{"formula": "H_i near the a-La2O3/a-HfO2 interface", "case": "1.2 Å from interface 1 in a-La2O3, bonded to 1 O for q = +1 and to 3 La for q = -1", "xc": "HSE06", "remark": "one site in one model; a metastable level; includes a wider rearrangement of the stack; the H stays a proton, with its electrons on the stack's own atoms; not converged with the cell's size; this method missed its lab check; includes rebonding", "energy of the vertical 0 → -1 charge transition level measured from the valence band edge of amorphous La2O3 [eV]": 4.85, "lattice relaxation energy following the vertical 0 → -1 transition [eV]": 2.92, "energy of the vertical -1 → 0 charge transition level measured from the valence band edge of amorphous La2O3 [eV]": -0.18, "lattice relaxation energy following the vertical -1 → 0 transition [eV]": 2.10, "total mass-weighted displacement, 0/-1 [amu^½ Å]": 24.8}